[SOGGA] NaSrAs [F-43m]: calculated E_g = 1.25 eV
[HSE06] LaNiGe3(100) slab [#107], 4.4 Å slab: calculated E_g = 0.00 eV
[HSEsol] FeNi5 [P4/mmm]: calculated E_g = 0.00 eV
[PBEsol+D3(BJ)] Ga2SeS [#164], nanosheet, 1-layer slab: calculated E_g = 2.31 eV
[BEEF-vdW] Lu2Cu2In [P4/mbm], (101) surface, 9.8 Å film: calculated E_g = 0.00 eV
[HSE06] Co2PtNi2Al5(110) slab [#123], 4.0 Å slab: calculated E_g = 0.00 eV
[r2SCAN] CaSb [#160]: calculated E_g = 0.00 eV
[WC] KAs [#19]: calculated E_g = 0.71 eV
[TM] La3PtTe2 [#139]: calculated E_g = 0.00 eV
[HISS] K2NaNbSe4 [#121]: calculated E_g = 2.71 eV
[PBEsol+D3(BJ)] BaTeI(010) slab [#71], 16.2 Å slab: calculated E_g = 1.11 eV
[HSE03+SOC] NiSbAs(110) slab [#31], 8.9 Å slab: calculated E_g = 0.00 eV
[HSE06] Cs2TlCl5 [#107]: calculated E_g = 3.60 eV
[TM] BeHgS2 [#33]: calculated E_g = 1.79 eV
[HSE06] Sc4HfAl2(10-11) slab [#166], 4.1 Å slab: calculated E_g = 0.00 eV
[r2SCAN] CaRhSb2(100) slab [#129], 4.3 Å slab: calculated E_g = 0.00 eV